First-principles data

Within HSE06, a native P interstitial (P_{i}) in zincblende GaP (μ_tot(q = 0) = 1 μB, μ_tot(q = -1) = 0 μB) (remark: such energies were too low in their lab check) is found to have a vertical emission energy for radiative capture of an electron by the defect in charge state 0 of 0.70 eV, a vertical optical ionization energy, electron to the conduction band, initial charge state -1 of 1.31 eV, a classical (Franck-Condon) emission energy for radiative hole capture at charge -1 of 0.95 eV and an optical ionization energy (vertical) for hole detrapping from charge 0 of 1.55 eV.
A defect pair of a native C interstitial and Mg on the Si site (C_{i}–Mg_{Si}) in 4H-SiC (quasi-cubic Si site, spin moment 0 μB in charge state 0 and 1 μB in charge state -1) was studied in HSE06 (remark: such energies were too low in their lab check), where its vertical emission energy for radiative capture of an electron by the defect in charge state 0 equals 0.53 eV, its vertical optical ionization energy, electron to the conduction band, initial charge state -1 equals 2.00 eV, its classical (Franck-Condon) emission energy for radiative hole capture at charge -1 equals 1.14 eV and its optical ionization energy (vertical) for hole detrapping from charge 0 equals 2.61 eV.
Within HISS, a nitrogen–aluminum divacancy (V_{N}–V_{Al}) in wurtzite AlN (P6_3mc) (μ_tot(q = 0) = 0 μB, μ_tot(q = -1) = 1 μB) (remark: a lower electronic state was found; such values missed their lab check) is found to have a vertical emission energy for radiative capture of an electron by the defect in charge state 0 of 2.21 eV, a vertical optical ionization energy, electron to the conduction band, initial charge state -1 of 5.13 eV, a classical (Franck-Condon) emission energy for radiative hole capture at charge -1 of 1.49 eV and an optical ionization energy (vertical) for hole detrapping from charge 0 of 4.41 eV.
Within HSE06, Rh on the In site (Rh_{In}) in bixbyite In2O3 (Ia-3) (In site, CN = 6 (O), d_avg = 2.18 Å, M = 2 μB (q = +2), 1 μB (q = +1)) (remark: such energies were too low in their lab check) is found to have a vertical emission energy for radiative capture of an electron by the defect in charge state +2 of 1.30 eV.
An oxygen divacancy (V_{O}–V_{O}) in ordered Hf0.5Zr0.5O2 (Pc) (O site with Hf×2, Zr×2 at ⟨d⟩ = 2.19 Å plus O site with Hf×2, Zr×2 at ⟨d⟩ = 2.19 Å, spin moment 0 μB at q = 0, 1 μB at q = -1, metastable configuration for q = 0) was studied in HISS (remark: one charge is never the lowest (negative U); such values missed their lab check), where its vertical emission energy for radiative capture of an electron by the defect in charge state 0 equals 0.10 eV and its vertical optical ionization energy, electron to the conduction band, initial charge state -1 equals 1.60 eV.
A B interstitial defect (B_{i}) in diamond (C) (total magnetic moment 0 μB for q = +1 and 1 μB for q = 0, metastable configuration at q = +1) was studied in r2SCAN (remark: such energies were too low in their lab check), where its vertical emission energy for radiative capture of an electron by the defect in charge state +1 equals 3.53 eV, its vertical optical ionization energy, electron to the conduction band, initial charge state 0 equals 3.77 eV, its classical (Franck-Condon) emission energy for radiative hole capture at charge 0 equals 0.59 eV and its optical ionization energy (vertical) for hole detrapping from charge +1 equals 0.83 eV.